Computed values

compound	symmetry	theory	result	measured
Na6(C2)(CN2)2	C2/m, No. 12	r2SCAN meta-GGA	density 2.13 g/cm³; energy above competing phases 61 meV/atom; cohesive energy 4.36 eV/atom	-
baddeleyite-type TiO2	P21/c, No. 14	DFT (PBE)	density 4.44 g/cm³; energy above competing phases 70 meV/atom; cohesive energy 6.83 eV/atom	density 4.72 g/cm³ (akaogiite); TiO2 (rutile, P42/mnm): cohesive energy 6.6 eV per atom
Ca4SbAsO	I4mm, No. 107	r2SCAN meta-GGA	density 3.64 g/cm³; energy above competing phases 1 meV/atom; cohesive energy 4.28 eV/atom	-
Li2MnOS	P4/mmm, No. 123	r2SCAN meta-GGA	density 3.22 g/cm³; energy above competing phases 12 meV/atom; cohesive energy 4.09 eV/atom	-
rock-salt LaP	Fm-3m	r2SCAN meta-GGA	density 5.04 g/cm³; energy above competing phases -235 meV/atom; cohesive energy 5.48 eV/atom	density 5.22 g/cm³, cohesive energy 1050 kJ/mol (heats of formation)
Th2HgP2	P4/nmm, No. 129	r2SCAN meta-GGA	density 9.66 g/cm³; cohesive energy 5.11 eV/atom; states at Fermi level 0.51 per eV per atom	-
Na3PO4	Fm-3m, No. 225	r2SCAN meta-GGA	density 2.29 g/cm³; energy above competing phases 166 meV/atom; cohesive energy 4.45 eV/atom	Na3PO4 (P-421c): cohesive energy 3550.7 kJ/mol (298 K)
YVO3	Pnma	r2SCAN+U	density 5.53 g/cm³	-
Li2NbVO4	P63/mmc, No. 194	r2SCAN meta-GGA	density 5.02 g/cm³; cohesive energy 5.78 eV/atom	-
Zr5RhSb3	P63/mcm, No. 193	DFT (PBE)	density 8.00 g/cm³; energy above competing phases 23 meV/atom; cohesive energy 5.72 eV/atom; states at Fermi level 0.93 per eV per atom	-
La4C2Cl5	Immm, No. 71	DFT (PBEsol)	density 4.76 g/cm³; states at Fermi level 0.20 per eV per atom	-
Cd3MnSe4	Pmn21, No. 31	r2SCAN meta-GGA	density 5.26 g/cm³; energy above competing phases 5 meV/atom; cohesive energy 2.87 eV/atom	-
Tl2BaSiS4	I-42m, No. 121	DFT (PBE)	density 5.20 g/cm³; energy above competing phases 77 meV/atom; cohesive energy 3.79 eV/atom	-
BaCN2	R-3m, No. 166	DFT (PBE)	density 3.55 g/cm³; cohesive energy 5.88 eV/atom	BaCN2 (orthorhombic, Pn21a or Pnma): density 3.11 g/cm³ (single crystal, X-ray density, X-ray diffraction)
hexagonal LaCl3	-	r2SCAN meta-GGA	density 3.77 g/cm³; energy above competing phases -450 meV/atom; cohesive energy 4.75 eV/atom	density 3.89 g/cm³ (hexagonal), cohesive energy 4.84 eV per atom (heats of formation)
LiAgMg2F6	Immm	r2SCAN meta-GGA	density 4.16 g/cm³; energy above competing phases 45 meV/atom; cohesive energy 4.44 eV/atom	-
NaMn2AsS	I4mm, No. 107	r2SCAN meta-GGA	density 3.71 g/cm³; cohesive energy 3.49 eV/atom	-
SrCdOsO5	C2/c, No. 15	r2SCAN meta-GGA	density 7.18 g/cm³; energy above competing phases 80 meV/atom	-
EuHfSbO6	P312, No. 149	r2SCAN meta-GGA	density 7.42 g/cm³; energy above competing phases 76 meV/atom; cohesive energy 5.87 eV/atom	-
NaAuHfF6	P-6, No. 174	r2SCAN meta-GGA	density 7.85 g/cm³; cohesive energy 4.79 eV/atom	-
Ca3Al2As4	C2/c, No. 15	r2SCAN+rVV10	density 3.66 g/cm³; energy above competing phases 5 meV/atom; cohesive energy 4.08 eV/atom	density 3.71 g/cm³ (X-ray density, X-ray diffraction)
MoReRuB	Amm2, No. 38	r2SCAN meta-GGA	density 13.30 g/cm³; energy above competing phases 77 meV/atom; cohesive energy 6.64 eV/atom; states at Fermi level 0.80 per eV per atom	-
ThO2	P4/nmm, No. 129	DFT (PBE)	density 10.36 g/cm³; energy above competing phases 231 meV/atom; cohesive energy 7.83 eV/atom	ThO2 (Fm-3m): cohesive energy 8.022 eV per atom (heats of formation); ThO2 (thorianite, cubic, Fm-3m): density 9.86 g/cm³
CsLu2BiO6	C2/m, No. 12	r2SCAN meta-GGA	density 6.19 g/cm³; energy above competing phases 87 meV/atom; cohesive energy 5.33 eV/atom	-
Th2RuSi3	C2221, No. 20	r2SCAN meta-GGA	density 8.74 g/cm³; energy above competing phases 14 meV/atom; cohesive energy 6.21 eV/atom; states at Fermi level 0.51 per eV per atom	-
CoMn2F6	P-1, No. 2	r2SCAN+U	density 4.15 g/cm³	-
xenotime-type LuPO4	-	r2SCAN+D3	density 6.57 g/cm³; energy above competing phases -192 meV/atom	density 6.53 g/cm³
CsICl2	R-3m, No. 166	r2SCAN+rVV10	density 4.00 g/cm³; energy above competing phases -52 meV/atom; cohesive energy 2.60 eV/atom	density 3.86 g/cm³
Ag2GaBS4	I-4, No. 82	r2SCAN meta-GGA	density 4.69 g/cm³; energy above competing phases 13 meV/atom	-
CsO	I4/mmm, No. 139	r2SCAN+U	density 4.35 g/cm³	CsO (Immm): density 4.74 g/cm³ (powder, X-ray density)
Li2SrSi2	I4/mmm, No. 139	DFT (PBE)	density 2.47 g/cm³; energy above competing phases 57 meV/atom; cohesive energy 3.10 eV/atom; states at Fermi level 0.39 per eV per atom	-
CaYCo10	P6/mmm, No. 191	r2SCAN meta-GGA	density 7.13 g/cm³; energy above competing phases 57 meV/atom; cohesive energy 4.45 eV/atom; states at Fermi level 0.89 per eV per atom	-